Relaxed structures from a DFT study of these cases:
- a 2-atom Mg cluster on Si(100)-(2×1), with one H on each dimer atom
- a single Mg adatom on Si(100)-(2×1), with one H on each dimer atom
- a 3-atom Mg cluster on Si(100)-(2×1), with one H on each dimer atom
- a 4-atom Mg cluster on Si(100)-(2×1), with one H on each dimer atom
- a 5-atom Mg cluster on Si(100)-(2×1), with one H on each dimer atom
- a 6-atom Mg cluster on Si(100)-(2×1), with one H on each dimer atom

They can include metastable forms and reference structures, such as a clean host or a free molecule. Learned potentials proposed many of the starting structures, and made any amorphous part.

A slab (H24Mg5Si56), relaxed in rev-vdW-DF2 with the first 32 atoms held:
85
Lattice="10.8715 0 0 0 10.8715 0 0 0 28.8" pbc="T T F"
H 0.804 0.807 2.006
H 6.238 0.805 2
H 1.911 1.913 2.006
H 7.349 1.916 2
H 3.522 3.525 2.006
H 8.956 3.523 2
H 4.629 4.631 2.006
H 10.066 4.633 2
H 0.802 6.241 2
H 6.24 6.243 2.006
H 7.347 7.349 2.006
H 1.913 7.351 2
H 3.52 8.959 2
H 8.958 8.961 2.006
H 4.631 10.069 2
H 10.064 10.067 2.006
Si -0.001 0.001 2.928
Si 5.434 0.001 2.928
Si 2.716 2.719 2.928
Si 8.152 2.719 2.928
Si -0.001 5.437 2.928
Si 5.434 5.437 2.928
Si 2.716 8.155 2.928
Si 8.152 8.155 2.928
Si 4.076 1.36 4.287
Si 9.511 1.36 4.287
Si 1.358 4.078 4.287
Si 6.793 4.078 4.287
Si 4.076 6.796 4.287
Si 9.511 6.796 4.287
Si 1.358 9.514 4.287
Si 6.793 9.514 4.287
Si 10.861 2.739 5.649
Si 8.172 5.427 5.65
Si 2.704 5.45 5.649
Si 5.418 8.168 5.649
Si 2.729 10.858 5.649
Si 8.133 0.012 5.654
Si 5.446 2.7 5.654
Si 0.011 8.143 5.65
Si 1.364 1.366 6.956
Si 4.07 4.071 6.962
Si 6.796 6.802 6.956
Si 9.504 9.509 6.965
Si 6.773 1.339 7.079
Si 9.541 4.107 7.066
Si 1.368 6.807 7.064
Si 4.062 9.5 7.067
Si 0.006 0.001 8.259
Si 2.709 2.722 8.304
Si 5.433 5.44 8.257
Si 8.152 8.146 8.304
Si 8.166 2.727 8.414
Si 0.033 5.469 8.482
Si 2.713 8.15 8.506
Si 5.404 10.839 8.476
Si 9.566 1.331 9.689
Si 6.766 4.128 9.682
Si 4.005 1.381 9.795
Si 1.445 4.075 9.81
Si 4.159 6.704 9.798
Si 9.507 6.882 9.806
Si 6.817 9.443 9.8
Si 1.267 9.594 9.799
Si 0.424 2.286 10.93
Si 5.075 3.132 10.942
Si 7.707 5.867 10.92
Si 8.578 10.501 10.947
Si 2.101 0.571 10.973
Si 3.39 4.813 10.974
Si 5.997 7.545 10.979
Si 10.259 8.812 10.979
Mg 1.476 6.886 11.215
Mg 5.327 10.762 11.982
H 5.484 2.746 12.349
H 10.837 2.731 12.333
H 8.143 5.407 12.325
H 8.193 0.033 12.356
H 2.391 0.229 12.424
H 3.019 5.178 12.404
H 5.657 7.831 12.43
H 10.614 8.45 12.416
Mg 10.418 5.032 12.481
Mg 3.249 8.74 12.79
Mg 1.247 6.886 14.36

A slab (H24Mg6Si56), relaxed in r2SCAN+rVV10 with the first 32 atoms held:
86
Lattice="10.8715 0 0 0 10.8715 0 0 0 28.8" pbc="T T F"
H 0.804 0.807 2.006
H 6.238 0.805 2
H 1.911 1.913 2.006
H 7.349 1.916 2
H 3.522 3.525 2.006
H 8.956 3.523 2
H 4.629 4.631 2.006
H 10.066 4.633 2
H 0.802 6.241 2
H 6.24 6.243 2.006
H 7.347 7.349 2.006
H 1.913 7.351 2
H 3.52 8.959 2
H 8.958 8.961 2.006
H 4.631 10.069 2
H 10.064 10.067 2.006
Si -0.001 0.001 2.928
Si 5.434 0.001 2.928
Si 2.716 2.719 2.928
Si 8.152 2.719 2.928
Si -0.001 5.437 2.928
Si 5.434 5.437 2.928
Si 2.716 8.155 2.928
Si 8.152 8.155 2.928
Si 4.076 1.36 4.287
Si 9.511 1.36 4.287
Si 1.358 4.078 4.287
Si 6.793 4.078 4.287
Si 4.076 6.796 4.287
Si 9.511 6.796 4.287
Si 1.358 9.514 4.287
Si 6.793 9.514 4.287
Si 8.13 0.026 5.641
Si 5.457 2.699 5.644
Si 10.845 2.742 5.642
Si 8.172 5.414 5.642
Si 2.699 5.459 5.643
Si 0.023 8.132 5.644
Si 5.412 8.174 5.643
Si 2.739 10.849 5.643
Si 1.356 1.36 6.912
Si 4.081 4.082 6.921
Si 6.788 6.789 6.917
Si 9.511 9.517 6.912
Si 6.797 1.363 7.078
Si 9.508 4.078 7.079
Si 1.361 6.793 7.079
Si 4.073 9.509 7.078
Si 10.87 0.004 8.232
Si 2.711 2.724 8.224
Si 8.151 8.154 8.218
Si 5.439 5.432 8.253
Si 5.436 -0.001 8.466
Si 8.152 2.722 8.487
Si 0 5.433 8.474
Si 2.72 8.148 8.485
Si 9.59 1.295 9.725
Si 4.01 1.438 9.696
Si 1.427 4.003 9.718
Si 6.733 4.15 9.749
Si 4.144 6.715 9.737
Si 9.442 6.874 9.7
Si 6.856 9.43 9.701
Si 1.284 9.585 9.716
Si 2.215 0.519 10.907
Si 4.916 3.225 10.935
Si 7.662 5.958 10.941
Si 5.943 7.644 10.942
Si 10.361 8.659 10.932
Si 8.65 10.36 10.903
Si 0.508 2.216 10.954
Si 3.21 4.924 10.954
H 2.609 0.108 12.314
H 5.215 2.694 12.339
H 2.82 5.282 12.349
H 8.059 5.601 12.341
H 5.583 8.067 12.342
H 10.719 8.286 12.335
H 8.239 10.756 12.309
H 0.149 2.586 12.354
Mg 7.489 2.066 13.709
Mg 5.862 4.701 13.943
Mg 5.889 10.103 14.235
Mg 4.248 2.133 14.382
Mg 2.566 10.374 14.535
Mg 9.126 10.403 14.568

A slab (H24Mg6Si56), relaxed in r2SCAN+rVV10 with the first 32 atoms held:
86
Lattice="10.8715 0 0 0 10.8715 0 0 0 28.8" pbc="T T F"
H 0.804 0.807 2.006
H 6.238 0.805 2
H 1.911 1.913 2.006
H 7.349 1.916 2
H 3.522 3.525 2.006
H 8.956 3.523 2
H 4.629 4.631 2.006
H 10.066 4.633 2
H 0.802 6.241 2
H 6.24 6.243 2.006
H 7.347 7.349 2.006
H 1.913 7.351 2
H 3.52 8.959 2
H 8.958 8.961 2.006
H 4.631 10.069 2
H 10.064 10.067 2.006
Si -0.001 0.001 2.928
Si 5.434 0.001 2.928
Si 2.716 2.719 2.928
Si 8.152 2.719 2.928
Si -0.001 5.437 2.928
Si 5.434 5.437 2.928
Si 2.716 8.155 2.928
Si 8.152 8.155 2.928
Si 4.076 1.36 4.287
Si 9.511 1.36 4.287
Si 1.358 4.078 4.287
Si 6.793 4.078 4.287
Si 4.076 6.796 4.287
Si 9.511 6.796 4.287
Si 1.358 9.514 4.287
Si 6.793 9.514 4.287
Si 8.132 0.023 5.647
Si 5.456 2.697 5.647
Si 10.846 2.742 5.647
Si 8.174 5.415 5.648
Si 2.694 5.46 5.647
Si 0.021 8.133 5.648
Si 5.413 8.175 5.647
Si 2.739 10.851 5.646
Si 1.355 1.359 6.921
Si 4.076 4.08 6.922
Si 6.794 6.795 6.925
Si 9.512 9.513 6.925
Si 6.796 1.362 7.082
Si 9.511 4.08 7.087
Si 1.355 6.795 7.087
Si 4.073 9.511 7.082
Si 0 0.002 8.247
Si 2.711 2.724 8.237
Si 5.434 5.436 8.247
Si 8.154 8.152 8.246
Si 8.152 2.721 8.491
Si 10.869 5.438 8.496
Si 2.715 8.155 8.49
Si 5.438 10.869 8.479
Si 9.586 1.293 9.733
Si 4.005 1.431 9.711
Si 1.428 4.005 9.736
Si 6.724 4.152 9.738
Si 4.142 6.721 9.732
Si 9.438 6.868 9.74
Si 6.865 9.441 9.729
Si 1.283 9.583 9.737
Si 2.217 0.516 10.945
Si 4.918 3.221 10.943
Si 5.937 7.647 10.949
Si 8.658 10.37 10.947
Si 0.501 2.217 10.968
Si 3.216 4.935 10.965
Si 7.645 5.943 10.967
Si 10.363 8.662 10.966
H 2.684 0.068 12.328
H 5.364 2.759 12.328
H 5.544 8.054 12.348
H 8.253 10.765 12.346
H 0.119 2.596 12.361
H 2.836 5.317 12.358
H 8.015 5.569 12.369
H 10.737 8.293 12.368
Mg 6.486 1.402 14.15
Mg 3.27 2.136 14.128
Mg 4.13 9.826 14.139
Mg 5.468 4.417 14.382
Mg 1.064 10.739 14.399
Mg 7.267 9.188 14.564

A slab (H24Mg6Si56), relaxed in r2SCAN+rVV10 with the first 32 atoms held:
86
Lattice="10.8715 0 0 0 10.8715 0 0 0 28.8" pbc="T T F"
H 0.804 0.807 2.006
H 6.238 0.805 2
H 1.911 1.913 2.006
H 7.349 1.916 2
H 3.522 3.525 2.006
H 8.956 3.523 2
H 4.629 4.631 2.006
H 10.066 4.633 2
H 0.802 6.241 2
H 6.24 6.243 2.006
H 7.347 7.349 2.006
H 1.913 7.351 2
H 3.52 8.959 2
H 8.958 8.961 2.006
H 4.631 10.069 2
H 10.064 10.067 2.006
Si -0.001 0.001 2.928
Si 5.434 0.001 2.928
Si 2.716 2.719 2.928
Si 8.152 2.719 2.928
Si -0.001 5.437 2.928
Si 5.434 5.437 2.928
Si 2.716 8.155 2.928
Si 8.152 8.155 2.928
Si 4.076 1.36 4.287
Si 9.511 1.36 4.287
Si 1.358 4.078 4.287
Si 6.793 4.078 4.287
Si 4.076 6.796 4.287
Si 9.511 6.796 4.287
Si 1.358 9.514 4.287
Si 6.793 9.514 4.287
Si 8.133 0.024 5.647
Si 5.458 2.699 5.648
Si 10.847 2.738 5.648
Si 8.171 5.414 5.648
Si 2.697 5.462 5.647
Si 0.024 8.135 5.647
Si 5.41 8.176 5.647
Si 2.738 10.848 5.647
Si 1.353 1.352 6.924
Si 4.079 4.083 6.923
Si 6.785 6.791 6.923
Si 9.517 9.517 6.923
Si 6.798 1.365 7.085
Si 9.511 4.077 7.084
Si 1.36 6.798 7.086
Si 4.071 9.509 7.086
Si 2.712 2.722 8.229
Si 8.155 8.151 8.228
Si 5.43 5.439 8.261
Si 0.002 10.868 8.262
Si 5.435 0.001 8.475
Si 8.157 2.723 8.497
Si 0 5.438 8.48
Si 2.715 8.152 8.504
Si 9.585 1.291 9.745
Si 4.005 1.436 9.706
Si 1.428 4.005 9.72
Si 6.724 4.151 9.744
Si 9.438 6.865 9.717
Si 6.871 9.445 9.706
Si 4.133 6.721 9.762
Si 1.284 9.571 9.763
Si 2.218 0.516 10.937
Si 4.924 3.218 10.946
Si 5.95 7.657 10.935
Si 8.652 10.363 10.949
Si 0.511 2.222 10.96
Si 3.21 4.914 10.968
Si 7.655 5.949 10.959
Si 10.346 8.647 10.967
H 5.305 2.807 12.347
H 8.241 10.743 12.348
H 2.702 0.199 12.351
H 0.159 2.603 12.365
H 2.817 5.263 12.369
H 8.036 5.597 12.364
H 5.636 8.135 12.352
H 10.694 8.25 12.368
Mg 3.171 8.619 13.549
Mg 0.888 10.693 14.232
Mg 5.292 6.392 14.288
Mg 3.831 0.852 14.411
Mg 6.915 1.618 14.363
Mg 6.255 9.368 14.383

A slab (H24Mg6Si56), relaxed in r2SCAN+rVV10 with the first 32 atoms held:
86
Lattice="10.8715 0 0 0 10.8715 0 0 0 28.8" pbc="T T F"
H 0.804 0.807 2.006
H 6.238 0.805 2
H 1.911 1.913 2.006
H 7.349 1.916 2
H 3.522 3.525 2.006
H 8.956 3.523 2
H 4.629 4.631 2.006
H 10.066 4.633 2
H 0.802 6.241 2
H 6.24 6.243 2.006
H 7.347 7.349 2.006
H 1.913 7.351 2
H 3.52 8.959 2
H 8.958 8.961 2.006
H 4.631 10.069 2
H 10.064 10.067 2.006
Si -0.001 0.001 2.928
Si 5.434 0.001 2.928
Si 2.716 2.719 2.928
Si 8.152 2.719 2.928
Si -0.001 5.437 2.928
Si 5.434 5.437 2.928
Si 2.716 8.155 2.928
Si 8.152 8.155 2.928
Si 4.076 1.36 4.287
Si 9.511 1.36 4.287
Si 1.358 4.078 4.287
Si 6.793 4.078 4.287
Si 4.076 6.796 4.287
Si 9.511 6.796 4.287
Si 1.358 9.514 4.287
Si 6.793 9.514 4.287
Si 8.13 0.016 5.643
Si 5.45 2.697 5.643
Si 10.853 2.733 5.645
Si 8.167 5.419 5.645
Si 2.701 5.458 5.645
Si 0.02 8.139 5.645
Si 5.417 8.178 5.647
Si 2.74 10.856 5.647
Si 1.356 1.353 6.934
Si 4.082 4.081 6.929
Si 6.787 6.795 6.934
Si 9.514 9.52 6.929
Si 6.778 1.345 7.065
Si 9.498 4.065 7.06
Si 1.374 6.813 7.068
Si 4.086 9.524 7.077
Si 2.714 2.727 8.248
Si 8.161 8.151 8.247
Si 5.429 5.44 8.264
Si 0.001 10.868 8.264
Si -0.001 5.437 8.426
Si 5.436 0.003 8.516
Si 8.126 2.693 8.454
Si 2.74 8.179 8.479
Si 9.527 1.291 9.747
Si 1.402 4.036 9.694
Si 6.724 4.094 9.745
Si 9.47 6.84 9.694
Si 3.998 1.443 9.788
Si 4.137 6.763 9.752
Si 6.877 9.435 9.787
Si 1.324 9.575 9.752
Si 2.127 0.571 10.926
Si 0.434 2.281 10.915
Si 3.148 4.996 10.937
Si 7.714 5.872 10.915
Si 6.004 7.566 10.926
Si 10.429 8.586 10.937
Si 4.862 3.306 10.959
Si 8.739 10.3 10.96
Mg 5.604 0.161 11.986
Mg 7.828 2.403 12.059
H 0.077 2.647 12.329
H 2.769 5.36 12.34
H 8.08 5.513 12.328
H 10.793 8.208 12.34
H 2.376 0.317 12.402
H 5.183 3.051 12.406
H 5.751 7.816 12.402
Mg 3.407 8.846 12.373
H 8.481 10.618 12.407
Mg 3.693 0.423 14.501
Mg 5.835 9.137 14.511
Mg 6.688 1.251 14.65

A slab (H24Mg6Si56), relaxed in r2SCAN+rVV10 with the first 32 atoms held:
86
Lattice="10.8715 0 0 0 10.8715 0 0 0 28.8" pbc="T T F"
H 0.804 0.807 2.006
H 6.238 0.805 2
H 1.911 1.913 2.006
H 7.349 1.916 2
H 3.522 3.525 2.006
H 8.956 3.523 2
H 4.629 4.631 2.006
H 10.066 4.633 2
H 0.802 6.241 2
H 6.24 6.243 2.006
H 7.347 7.349 2.006
H 1.913 7.351 2
H 3.52 8.959 2
H 8.958 8.961 2.006
H 4.631 10.069 2
H 10.064 10.067 2.006
Si -0.001 0.001 2.928
Si 5.434 0.001 2.928
Si 2.716 2.719 2.928
Si 8.152 2.719 2.928
Si -0.001 5.437 2.928
Si 5.434 5.437 2.928
Si 2.716 8.155 2.928
Si 8.152 8.155 2.928
Si 4.076 1.36 4.287
Si 9.511 1.36 4.287
Si 1.358 4.078 4.287
Si 6.793 4.078 4.287
Si 4.076 6.796 4.287
Si 9.511 6.796 4.287
Si 1.358 9.514 4.287
Si 6.793 9.514 4.287
Si 8.129 0.027 5.641
Si 5.457 2.698 5.645
Si 10.845 2.742 5.642
Si 8.172 5.413 5.643
Si 2.699 5.46 5.644
Si 0.023 8.132 5.644
Si 5.412 8.174 5.643
Si 2.74 10.849 5.643
Si 1.357 1.361 6.913
Si 4.081 4.082 6.924
Si 6.788 6.789 6.92
Si 9.511 9.518 6.914
Si 6.797 1.363 7.082
Si 9.508 4.077 7.083
Si 1.361 6.793 7.083
Si 4.074 9.509 7.082
Si 10.87 0.004 8.234
Si 2.711 2.724 8.228
Si 8.151 8.155 8.221
Si 5.439 5.432 8.257
Si 5.435 0 8.47
Si 8.151 2.723 8.491
Si 0 5.433 8.476
Si 2.72 8.148 8.488
Si 9.591 1.294 9.73
Si 4.008 1.44 9.702
Si 1.426 4 9.724
Si 4.146 6.715 9.745
Si 9.441 6.875 9.706
Si 6.859 9.431 9.708
Si 1.284 9.587 9.721
Si 6.731 4.151 9.757
Si 2.215 0.519 10.913
Si 4.917 3.225 10.945
Si 7.662 5.959 10.948
Si 5.944 7.646 10.947
Si 10.361 8.66 10.937
Si 8.651 10.361 10.909
Si 0.508 2.215 10.957
Si 3.211 4.922 10.959
H 2.603 0.111 12.322
H 5.213 2.683 12.347
H 8.058 5.603 12.349
H 5.588 8.073 12.348
H 10.712 8.285 12.342
H 8.25 10.761 12.319
H 0.152 2.583 12.36
H 2.82 5.279 12.356
Mg 7.474 2.052 13.75
Mg 5.852 4.693 13.945
Mg 5.872 10.085 14.3
Mg 4.234 2.123 14.388
Mg 2.541 10.368 14.539
Mg 9.121 10.395 14.58

A slab (H24Mg6Si56), relaxed in r2SCAN+rVV10 with the first 32 atoms held:
86
Lattice="10.8715 0 0 0 10.8715 0 0 0 28.8" pbc="T T F"
H 0.804 0.807 2.006
H 6.238 0.805 2
H 1.911 1.913 2.006
H 7.349 1.916 2
H 3.522 3.525 2.006
H 8.956 3.523 2
H 4.629 4.631 2.006
H 10.066 4.633 2
H 0.802 6.241 2
H 6.24 6.243 2.006
H 7.347 7.349 2.006
H 1.913 7.351 2
H 3.52 8.959 2
H 8.958 8.961 2.006
H 4.631 10.069 2
H 10.064 10.067 2.006
Si -0.001 0.001 2.928
Si 5.434 0.001 2.928
Si 2.716 2.719 2.928
Si 8.152 2.719 2.928
Si -0.001 5.437 2.928
Si 5.434 5.437 2.928
Si 2.716 8.155 2.928
Si 8.152 8.155 2.928
Si 4.076 1.36 4.287
Si 9.511 1.36 4.287
Si 1.358 4.078 4.287
Si 6.793 4.078 4.287
Si 4.076 6.796 4.287
Si 9.511 6.796 4.287
Si 1.358 9.514 4.287
Si 6.793 9.514 4.287
Si 8.13 0.024 5.643
Si 5.457 2.696 5.642
Si 10.846 2.743 5.643
Si 8.175 5.413 5.643
Si 2.693 5.461 5.643
Si 0.022 8.132 5.643
Si 5.412 8.177 5.643
Si 2.74 10.85 5.642
Si 1.356 1.36 6.916
Si 4.076 4.079 6.917
Si 6.793 6.794 6.918
Si 9.513 9.514 6.918
Si 6.796 1.362 7.081
Si 9.512 4.08 7.084
Si 1.356 6.795 7.085
Si 4.073 9.512 7.081
Si -0.001 0.002 8.235
Si 2.712 2.723 8.229
Si 5.434 5.437 8.235
Si 8.153 8.153 8.232
Si 5.436 -0.001 8.473
Si 8.152 2.722 8.482
Si 10.87 5.436 8.488
Si 2.714 8.155 8.481
Si 9.589 1.289 9.723
Si 4.002 1.435 9.707
Si 1.434 3.999 9.731
Si 6.72 4.157 9.728
Si 4.147 6.719 9.722
Si 9.433 6.873 9.728
Si 6.868 9.437 9.717
Si 1.279 9.587 9.727
Si 2.216 0.514 10.932
Si 4.919 3.223 10.931
Si 5.938 7.649 10.931
Si 10.358 8.664 10.949
Si 8.657 10.369 10.929
Si 0.505 2.212 10.956
Si 3.221 4.932 10.953
Si 7.643 5.948 10.951
H 2.677 0.053 12.313
H 0.117 2.591 12.347
H 5.383 2.768 12.313
H 2.84 5.321 12.343
H 5.54 8.058 12.329
H 8.25 10.769 12.328
H 8.018 5.577 12.351
H 10.729 8.291 12.35
Mg 6.511 1.411 14.134
Mg 3.303 2.106 14.083
Mg 4.186 9.816 14.125
Mg 5.482 4.375 14.367
Mg 1.152 10.686 14.399
Mg 7.291 9.247 14.58

A slab (H24Mg6Si56), relaxed in r2SCAN+rVV10 with the first 32 atoms held:
86
Lattice="10.8715 0 0 0 10.8715 0 0 0 28.8" pbc="T T F"
H 0.804 0.807 2.006
H 6.238 0.805 2
H 1.911 1.913 2.006
H 7.349 1.916 2
H 3.522 3.525 2.006
H 8.956 3.523 2
H 4.629 4.631 2.006
H 10.066 4.633 2
H 0.802 6.241 2
H 6.24 6.243 2.006
H 7.347 7.349 2.006
H 1.913 7.351 2
H 3.52 8.959 2
H 8.958 8.961 2.006
H 4.631 10.069 2
H 10.064 10.067 2.006
Si -0.001 0.001 2.928
Si 5.434 0.001 2.928
Si 2.716 2.719 2.928
Si 8.152 2.719 2.928
Si -0.001 5.437 2.928
Si 5.434 5.437 2.928
Si 2.716 8.155 2.928
Si 8.152 8.155 2.928
Si 4.076 1.36 4.287
Si 9.511 1.36 4.287
Si 1.358 4.078 4.287
Si 6.793 4.078 4.287
Si 4.076 6.796 4.287
Si 9.511 6.796 4.287
Si 1.358 9.514 4.287
Si 6.793 9.514 4.287
Si 8.132 0.018 5.638
Si 5.451 2.699 5.638
Si 10.852 2.738 5.649
Si 8.171 5.419 5.649
Si 2.699 5.458 5.643
Si 0.02 8.137 5.643
Si 5.415 8.175 5.643
Si 2.737 10.853 5.643
Si 1.365 1.36 6.934
Si 4.071 4.072 6.925
Si 6.794 6.803 6.935
Si 9.505 9.509 6.925
Si 6.773 1.34 7.056
Si 9.512 4.079 7.08
Si 1.371 6.809 7.075
Si 4.081 9.519 7.065
Si 5.43 5.431 8.238
Si 10.865 10.869 8.238
Si 2.738 2.702 8.261
Si 8.135 8.177 8.261
Si 8.13 2.696 8.44
Si 0.014 5.452 8.462
Si 2.733 8.171 8.483
Si 5.424 10.862 8.478
Si 9.555 1.288 9.698
Si 1.431 4.016 9.708
Si 6.721 4.122 9.698
Si 9.45 6.869 9.708
Si 4.012 1.383 9.805
Si 4.153 6.727 9.766
Si 6.816 9.45 9.807
Si 1.289 9.591 9.766
Si 0.424 2.274 10.918
Si 4.933 3.225 10.948
Si 7.707 5.862 10.918
Si 8.659 10.371 10.947
Si 2.119 0.584 10.959
Si 3.221 4.917 10.955
Si 6.017 7.557 10.959
Si 10.351 8.659 10.955
Mg 2.944 8.383 11.933
Mg 5.147 10.595 12.053
H 0.043 2.655 12.313
H 8.089 5.481 12.313
H 2.401 0.294 12.408
H 5.321 2.904 12.37
H 2.856 5.277 12.364
H 5.726 7.836 12.409
H 10.711 8.294 12.365
H 8.34 10.759 12.372
Mg 3.983 9.394 14.663
Mg 6.957 10.25 14.736
Mg 4.816 1.5 14.768
Mg 5.235 10.621 17.172

A slab (H24Mg6Si56), relaxed in r2SCAN+rVV10 with the first 32 atoms held:
86
Lattice="10.8715 0 0 0 10.8715 0 0 0 28.8" pbc="T T F"
H 0.804 0.807 2.006
H 6.238 0.805 2
H 1.911 1.913 2.006
H 7.349 1.916 2
H 3.522 3.525 2.006
H 8.956 3.523 2
H 4.629 4.631 2.006
H 10.066 4.633 2
H 0.802 6.241 2
H 6.24 6.243 2.006
H 7.347 7.349 2.006
H 1.913 7.351 2
H 3.52 8.959 2
H 8.958 8.961 2.006
H 4.631 10.069 2
H 10.064 10.067 2.006
Si -0.001 0.001 2.928
Si 5.434 0.001 2.928
Si 2.716 2.719 2.928
Si 8.152 2.719 2.928
Si -0.001 5.437 2.928
Si 5.434 5.437 2.928
Si 2.716 8.155 2.928
Si 8.152 8.155 2.928
Si 4.076 1.36 4.287
Si 9.511 1.36 4.287
Si 1.358 4.078 4.287
Si 6.793 4.078 4.287
Si 4.076 6.796 4.287
Si 9.511 6.796 4.287
Si 1.358 9.514 4.287
Si 6.793 9.514 4.287
Si 8.131 0.017 5.641
Si 5.451 2.698 5.641
Si 10.855 2.738 5.641
Si 8.17 5.423 5.642
Si 2.699 5.462 5.642
Si 0.025 8.137 5.642
Si 5.408 8.174 5.646
Si 2.737 10.846 5.645
Si 1.364 1.358 6.927
Si 4.069 4.076 6.924
Si 6.791 6.802 6.929
Si 9.508 9.505 6.922
Si 6.775 1.341 7.066
Si 9.528 4.095 7.06
Si 1.38 6.818 7.076
Si 4.06 9.498 7.085
Si 10.863 0.001 8.239
Si 2.724 2.71 8.247
Si 5.433 5.433 8.243
Si 8.146 8.162 8.249
Si 8.151 2.719 8.413
Si 0.028 5.466 8.453
Si 2.718 8.155 8.538
Si 5.41 10.848 8.474
Si 9.553 1.315 9.682
Si 1.443 4.054 9.73
Si 6.748 4.121 9.683
Si 9.49 6.881 9.734
Si 4.007 1.395 9.75
Si 4.169 6.704 9.803
Si 6.828 9.444 9.75
Si 1.265 9.609 9.794
Si 2.131 0.612 10.929
Si 0.429 2.294 10.908
Si 5.01 3.154 10.933
Si 7.729 5.867 10.909
Si 6.045 7.57 10.935
Si 8.584 10.451 10.933
Si 3.302 4.831 10.96
Si 10.266 8.746 10.96
Mg 2.456 7.926 11.947
Mg 0.304 5.731 12.054
H 0.048 2.672 12.311
H 5.401 2.782 12.33
H 8.118 5.483 12.31
Mg 4.656 10.099 12.283
H 8.213 10.842 12.329
H 2.39 0.357 12.407
H 2.978 5.071 12.407
H 5.798 7.824 12.419
H 10.52 8.432 12.406
Mg 4.453 7.703 14.414
Mg 2.303 9.848 14.474
Mg 1.497 6.872 14.646

A slab (H24Mg6Si56, net moment 1 μB), relaxed in r2SCAN+rVV10 with the first 32 atoms held:
86
Lattice="10.8715 0 0 0 10.8715 0 0 0 28.8" pbc="T T F"
H 0.804 0.807 2.006
H 6.238 0.805 2
H 1.911 1.913 2.006
H 7.349 1.916 2
H 3.522 3.525 2.006
H 8.956 3.523 2
H 4.629 4.631 2.006
H 10.066 4.633 2
H 0.802 6.241 2
H 6.24 6.243 2.006
H 7.347 7.349 2.006
H 1.913 7.351 2
H 3.52 8.959 2
H 8.958 8.961 2.006
H 4.631 10.069 2
H 10.064 10.067 2.006
Si -0.001 0.001 2.928
Si 5.434 0.001 2.928
Si 2.716 2.719 2.928
Si 8.152 2.719 2.928
Si -0.001 5.437 2.928
Si 5.434 5.437 2.928
Si 2.716 8.155 2.928
Si 8.152 8.155 2.928
Si 4.076 1.36 4.287
Si 9.511 1.36 4.287
Si 1.358 4.078 4.287
Si 6.793 4.078 4.287
Si 4.076 6.796 4.287
Si 9.511 6.796 4.287
Si 1.358 9.514 4.287
Si 6.793 9.514 4.287
Si 8.139 0.017 5.626
Si 5.452 2.708 5.637
Si 10.852 2.736 5.646
Si 2.702 5.449 5.632
Si 8.167 5.423 5.648
Si 0.012 8.136 5.634
Si 5.418 8.172 5.644
Si 2.737 10.851 5.647
Si 1.358 1.36 6.935
Si 4.077 4.082 6.927
Si 6.793 6.802 6.944
Si 9.511 9.519 6.914
Si 6.798 1.354 7.043
Si 1.358 6.789 7.045
Si 9.509 4.074 7.072
Si 4.077 9.507 7.077
Si 2.716 2.727 8.233
Si 5.42 5.443 8.239
Si 8.15 8.184 8.226
Si 10.868 10.867 8.228
Si 5.454 0.014 8.441
Si 2.7 8.13 8.442
Si 8.144 2.709 8.458
Si 0 5.436 8.465
Si 4.02 1.424 9.684
Si 6.717 4.17 9.738
Si 4.095 6.7 9.712
Si 9.413 6.876 9.724
Si 6.874 9.484 9.708
Si 1.292 9.563 9.689
Si 9.588 1.262 9.756
Si 1.437 3.993 9.766
Mg 9.43 4.089 10.712
Si 5.868 7.715 10.832
Si 2.288 0.425 10.89
Si 0.595 2.11 10.913
Si 4.892 3.228 10.887
Si 10.348 8.692 10.888
Si 3.213 4.929 10.971
Si 7.567 6.079 10.969
Si 8.643 10.36 10.967
H 2.658 0.058 12.293
H 5.327 2.815 12.298
H 5.551 8.061 12.303
H 10.755 8.274 12.303
H 0.365 2.316 12.439
H 2.85 5.297 12.372
H 8.288 10.738 12.37
Mg 7.111 3.962 12.715
Mg 9.788 6.351 12.688
H 5.903 5.254 13.394
Mg 9.975 3.556 13.505
Mg 6.902 6.825 13.519
Mg 8.694 5.363 15.487
